intermetallic Rb$_{6}$ZnTl$_{6}$Sn$_{6}$ (R$\bar{3}$) | DFT (r2SCAN) | cell volume per atom: 37.7 A^3/atom
RhBO$_{3}$ (P6$_{3}$22) | DFT (r2SCAN) | r²SCAN fraction of the positive part of CTE(300 K) compensated by modes with γ$_{i}$ < 0: 0.00 % | mean linear thermal expansion coefficient at 300 K within the full quasi-harmonic approximation (r2SCAN): 4.5 ppm/K
barium palladium antimonide BaPd$_{2}$Sb$_{2}$ (P4/nmm), (103) surface | DFT (r2SCAN) | γ$_{surf}$: 0.65 J m-2
Sc$_{3}$GeB (Pm$\bar{3}$m), (110) surface | DFT (r2SCAN) | work function Φ: 2.53 eV
radium telluride RaTe$_{3}$ (P$\bar{4}$2$_{1}$m) | r2SCAN+rVV10 | magnetic moment: 0.00 μB per atom
ruthenium zirconium germanide Ru$_{2}$ZrGe (Fm$\bar{3}$m) | DFT (r2SCAN) | formation energy from the elements: -0.66 eV/atom
KPS$_{2}$ (Cc) | r2SCAN+rVV10 | magnetic moment: 0.00 μB per atom
monoclinic WO3 (P21/c) | r2SCAN+U | high-frequency relative permittivity: 5.24 | min ω$_{opt}$(Γ): 35 1/cm | highest Γ-point phonon frequency including LO–TO splitting: 1075 1/cm | wavenumber of the lowest infrared-active vibration: 72 1/cm | Δn(0): 10.55 [measured: electronic permittivity = 5 (300 K)]
CrGeMoO$_{6}$ (P4$_{2}$nm), temperature: 300 | Boltzmann equation in r2SCAN+U | average phonon linewidth-to-frequency ratio at 300 K from the Boltzmann transport equation with r2SCAN+U: 0.96 % | wave-like tunneling fraction of the lattice thermal conductivity at 300 K from the Boltzmann transport equation with r2SCAN+U: 2.07 %
mercury gallium oxide HgGa$_{2}$O$_{4}$ (Fd$\bar{3}$m), (100) surface | DFT (r2SCAN) | γ$_{surf}$: 0.83 J m-2
SrAg$_{6}$Al$_{4}$Ge$_{2}$O$_{12}$ (Cm) | r2SCAN, from the optical spectrum | intraband plasma energy ħω_p: 3.66 eV
Al2BiS4 (No. 126) | r2SCAN+rVV10 | elastic shear modulus: 23 GPa | elastic modulus: 55 GPa